DFT results

N₁₆NbO₈Si₁₅ [P1]; PBEsol; computed widest gap near the Fermi level: 2.831 eV; computed gap between filled and empty levels: 0.444 eV
Cl₂MoO₂, nitrogen incorporated on the oxygen sublattice (site 2 of 2) in a sheet, 12.5% N substitution; HSE12s; computed widest gap near the Fermi level: 1.816 eV; computed gap between filled and empty levels: 1.461 eV; net spin moment of the cell: 1 μB; largest spin moment on one atom: 0.430 μB
Ga₂In₄Se₅Te [P3m1]; PBEsol+D3; computed widest gap near the Fermi level: 0.210 eV; computed gap between filled and empty levels: 0.210 eV
CuInSiTe₄ [I4̄]; LDA; computed widest gap near the Fermi level: 0.926 eV; computed gap between filled and empty levels: 0.926 eV
Mo₃S₂Te₆W [Cm]; r²SCAN+rVV10; computed widest gap near the Fermi level: 0.612 eV; computed gap between filled and empty levels: 0.612 eV
ilmenite-type O₃SiZn, gallium incorporated on the zinc sublattice, site fraction 1/8; r2SCAN; computed widest gap near the Fermi level: 3.320 eV; computed gap between filled and empty levels: 0.244 eV
MoO₆Sr₃ [R3̄]; HSE06; computed widest gap near the Fermi level: 4.017 eV; computed gap between filled and empty levels: 4.017 eV
CuInCl4 [I-4]; DD-RSH-CAM; computed widest gap near the Fermi level: 4.918 eV; computed gap between filled and empty levels: 4.918 eV
MgP₂ [Cmce], lead incorporated on the phosphorus sublattice (3-fold site), site fraction 1/48; HSE06; computed widest gap near the Fermi level: 0.475 eV; computed gap between filled and empty levels: 0.475 eV; net spin moment of the cell: 1 μB; largest spin moment on one atom: 0.157 μB
InN₄Sc₂Y [C2/m], lutetium incorporated on the scandium sublattice (site 2 of 3), site fraction 1/12; r2SCAN; computed widest gap near the Fermi level: 1.159 eV; computed gap between filled and empty levels: 1.159 eV
ClRb [R3m], cesium incorporated on the rubidium sublattice (site 1 of 2), site fraction 1/14; r²SCAN+D4; computed widest gap near the Fermi level: 5.417 eV; computed gap between filled and empty levels: 5.417 eV; vs measured: undoped ClRb (NaCl type, Fm-3m): band gap 8.2 eV
Na2TlInS4 [P2/m], Hg substituting for Tl, 1 in 4; HSE06; computed widest gap near the Fermi level: 0.768 eV; computed gap between filled and empty levels: 0.605 eV; net spin moment of the cell: 1 μB; largest spin moment on one atom: 0.180 μB
Cl₃SnTl [P1̄], indium incorporated on the tin sublattice, site fraction 1/6; DD-PBE0 (remark: doubtful); computed widest gap near the Fermi level: 1.756 eV
chalcopyrite AgInTe₂, yttrium incorporated on the silver sublattice, site fraction 1/8; HSE06; computed widest gap near the Fermi level: 0.876 eV; computed gap between filled and empty levels: 0.000 eV; vs measured: undoped AgInTe2 (I-42d): band gap 0.93 eV
Pb5SSe4 [I4/m], Sb substituting for Pb (next to 2 S and 4 Se), 1 in 15; HSE06; computed widest gap near the Fermi level: 0.630 eV; computed gap between filled and empty levels: 0.000 eV
Ge₃Si₅ [I4̄2m]; r²SCAN+rVV10; computed widest gap near the Fermi level: 0.647 eV; computed gap between filled and empty levels: 0.647 eV
glaserite-type NaO₈Rb₃Ru₂; RS-DDH; computed widest gap near the Fermi level: 3.769 eV; computed gap between filled and empty levels: 3.769 eV; largest spin moment on one atom: 0.952 μB
CdMgSSe [P3m1], arsenic incorporated on the sulfur sublattice (next to 3 Cd and 1 Mg), site fraction 1/8; PBEsol (remark: doubtful: the moment doesn't fit the electron count, so bands are partly filled on this k-mesh); computed widest gap near the Fermi level: 1.043 eV; computed gap between filled and empty levels: 0.000 eV
CdHg₂Te₆Zn₃ [Pm], neutral cadmium-on-tellurium antisite defect (site 1 of 6), 24-atom supercell; HSE06; computed widest gap near the Fermi level: 0.284 eV; computed gap between filled and empty levels: 0.284 eV
Br₁₂Ca₂HfTh [Pmm2], neutral vacant bromine site (site 3 of 8), 32-atom supercell; HSE03; computed widest gap near the Fermi level: 1.497 eV; computed gap between filled and empty levels: 0.486 eV; net spin moment of the cell: 1 μB; largest spin moment on one atom: 0.247 μB
La₂O₆PtZn [C2/m], aluminum incorporated on the zinc sublattice, site fraction 1/4; WC (remark: doubtful: the moment doesn't fit the electron count, so bands are partly filled on this k-mesh); computed widest gap near the Fermi level: 1.102 eV; computed gap between filled and empty levels: 0.000 eV
In3Ga2Sb5 [Cm]; HSE06; computed widest gap near the Fermi level: 0.359 eV; computed gap between filled and empty levels: 0.359 eV
C₄CoCsO₄ [I4̄], neutral vacant cobalt site, 40-atom supercell; evGW@r²SCAN; computed widest gap near the Fermi level: 3.276 eV; computed gap between filled and empty levels: 3.115 eV
Bi₃InO₆ [R3̄], sulfur incorporated on the oxygen sublattice (4-fold site), site fraction 1/24; DD-PBE0; computed widest gap near the Fermi level: 3.344 eV; computed gap between filled and empty levels: 3.344 eV